DFT results

r2SCAN meta-GGA run on CuPt2Ni2 (Immm, No. 71) finished: ⟨V_Bader⟩(Ni) = 10.8 Å^3, ⟨V_Bader⟩(Pt) = 16.0 Å^3, ⟨V_Bader⟩(Cu) = 11.1 Å^3
r2SCAN meta-GGA run on Ca5PtAu4 (P4/mmm) finished: ⟨V_Bader⟩(Ca) = 13.5 Å^3, ⟨V_Bader⟩(Pt) = 31.2 Å^3, ⟨V_Bader⟩(Au) = 32.6 Å^3
r2SCAN meta-GGA run on Ga4Cu3Hf2 (Cmce, No. 64) finished: ⟨V_Bader⟩(Hf) = 15.2 Å^3, ⟨V_Bader⟩(Cu) = 14.1 Å^3, ⟨V_Bader⟩(Ga) = 15.8 Å^3
r2SCAN meta-GGA run on Fe2RhSi (F-43m) finished: ⟨V_Bader⟩(Fe) = 10.3 Å^3, ⟨V_Bader⟩(Rh) = 15.8 Å^3, ⟨V_Bader⟩(Si) = 11.5 Å^3
r2SCAN+U run on ScMnCa2O6 (P21/c, No. 14) finished: ⟨V_Bader⟩(Ca) = 11.4 Å^3, ⟨V_Bader⟩(Mn) = 6.4 Å^3, ⟨V_Bader⟩(Sc) = 8.0 Å^3, ⟨V_Bader⟩(O) = 12.8 Å^3
r2SCAN meta-GGA run on Pt4MgSr (F-43m, No. 216) finished: ⟨V_Bader⟩(Sr) = 16.0 Å^3, ⟨V_Bader⟩(Mg) = 7.1 Å^3, ⟨V_Bader⟩(Pt) = 22.1 Å^3
r2SCAN+rVV10 run on GaBaSbS4 (P21/m, No. 11) finished: ⟨V_Bader⟩(Ba) = 27.4 Å^3, ⟨V_Bader⟩(Ga) = 11.7 Å^3, ⟨V_Bader⟩(Sb) = 24.0 Å^3, ⟨V_Bader⟩(S) = 31.2 Å^3
r2SCAN meta-GGA run on InZrSc4 (Pmmm, No. 47) finished: ⟨V_Bader⟩(Sc) = 16.3 Å^3, ⟨V_Bader⟩(Zr) = 39.5 Å^3, ⟨V_Bader⟩(In) = 37.0 Å^3
r2SCAN+U run on YCoFeO5 (P21/c) finished: ⟨V_Bader⟩(Y) = 12.0 Å^3, ⟨V_Bader⟩(Co) = 6.7 Å^3, ⟨V_Bader⟩(Fe) = 8.5 Å^3, ⟨V_Bader⟩(O) = 12.0 Å^3
r2SCAN meta-GGA run on MoCs2As2O9 (P-1, No. 2) finished: ⟨V_Bader⟩(Cs) = 36.4 Å^3, ⟨V_Bader⟩(Mo) = 8.9 Å^3, ⟨V_Bader⟩(As) = 7.9 Å^3, ⟨V_Bader⟩(O) = 16.7 Å^3
r2SCAN meta-GGA run on ScAgSn2 (P4/mmm) finished: ⟨V_Bader⟩(Sc) = 12.4 Å^3, ⟨V_Bader⟩(Ag) = 21.4 Å^3, ⟨V_Bader⟩(Sn) = 26.2 Å^3
r2SCAN+U run on NiZn2TeO6 (C2/c, No. 15) finished: ⟨V_Bader⟩(Zn) = 9.7 Å^3, ⟨V_Bader⟩(Ni) = 8.5 Å^3, ⟨V_Bader⟩(Te) = 8.6 Å^3, ⟨V_Bader⟩(O) = 12.0 Å^3
r2SCAN meta-GGA run on Rh4NiTi5 (P4/mmm, No. 123) finished: ⟨V_Bader⟩(Ti) = 9.7 Å^3, ⟨V_Bader⟩(Ni) = 16.5 Å^3, ⟨V_Bader⟩(Rh) = 20.0 Å^3
r2SCAN meta-GGA run on In3Mg2Li (Cmmm, No. 65) finished: ⟨V_Bader⟩(Li) = 4.1 Å^3, ⟨V_Bader⟩(Mg) = 8.1 Å^3, ⟨V_Bader⟩(In) = 37.0 Å^3
r2SCAN meta-GGA run on Ga4NiBa (Pmma, No. 51) finished: ⟨V_Bader⟩(Ba) = 27.6 Å^3, ⟨V_Bader⟩(Ni) = 15.1 Å^3, ⟨V_Bader⟩(Ga) = 19.9 Å^3
r2SCAN meta-GGA run on U2PS (R-3m, No. 166) finished: ⟨V_Bader⟩(U) = 21.3 Å^3, ⟨V_Bader⟩(P) = 24.7 Å^3, ⟨V_Bader⟩(S) = 22.7 Å^3
r2SCAN+rVV10 run on AuBa2At (R-3m, No. 166) finished: ⟨V_Bader⟩(Ba) = 31.8 Å^3, ⟨V_Bader⟩(Au) = 46.4 Å^3, ⟨V_Bader⟩(At) = 58.3 Å^3
r2SCAN meta-GGA run on Au4Ca2SrBa (R-3m, No. 166) finished: ⟨V_Bader⟩(Ba) = 29.2 Å^3, ⟨V_Bader⟩(Sr) = 19.9 Å^3, ⟨V_Bader⟩(Ca) = 15.2 Å^3, ⟨V_Bader⟩(Au) = 36.8 Å^3
r2SCAN meta-GGA run on La6Ru2Au (C2/m) finished: ⟨V_Bader⟩(La) = 26.6 Å^3, ⟨V_Bader⟩(Ru) = 27.0 Å^3, ⟨V_Bader⟩(Au) = 39.6 Å^3
r2SCAN meta-GGA run on Al3Ga6Mg (P21/m, No. 11) finished: ⟨V_Bader⟩(Mg) = 6.6 Å^3, ⟨V_Bader⟩(Ga) = 20.5 Å^3, ⟨V_Bader⟩(Al) = 14.1 Å^3
r2SCAN meta-GGA run on CaAuInAl (Amm2) finished: ⟨V_Bader⟩(Ca) = 14.1 Å^3, ⟨V_Bader⟩(Au) = 32.7 Å^3, ⟨V_Bader⟩(In) = 25.9 Å^3, ⟨V_Bader⟩(Al) = 14.2 Å^3
r2SCAN meta-GGA run on Al2Ca3 (P42/mnm, No. 136) finished: ⟨V_Bader⟩(Ca) = 19.1 Å^3, ⟨V_Bader⟩(Al) = 43.5 Å^3
r2SCAN meta-GGA run on CaLi6Cl8 (Fm-3m, No. 225) finished: ⟨V_Bader⟩(Li) = 3.8 Å^3, ⟨V_Bader⟩(Ca) = 12.0 Å^3, ⟨V_Bader⟩(Cl) = 31.3 Å^3
r2SCAN meta-GGA run on Ag6SiO8S (I41/amd, No. 141) finished: ⟨V_Bader⟩(Ag) = 17.8 Å^3, ⟨V_Bader⟩(Si) = 2.8 Å^3, ⟨V_Bader⟩(S) = 3.4 Å^3, ⟨V_Bader⟩(O) = 13.0 Å^3